{"compound": "hexagonal ZrNiAl", "space_group": "P-62m, #189", "system": "(10-10) facet, 17.9 Å film", "method": "LDA", "electron work function [eV]": 3.48}
{"compound": "orthorhombic CaMg", "space_group": "Cmmm, #65", "system": "(100) facet, 5.9 Å film", "method": "PBE", "mean NN distance [Å]": 3.337, "geometric slab thickness excluding atomic radii [Å]": 4.313, "closest atom–atom distance [Å]": 3.152}
{"compound": "HfZrO4", "space_group": "Pc", "method": "PBE", "ΔE_f [eV/atom]": -3.51}
{"compound": "GeIn2Te4", "system": "I-for-Te substitution (ITe) (3-fold site) in a sheet, 1 in 16", "method": "PET-OMAD-S (machine-learned potential)", "substitutional energy [eV]": -0.80}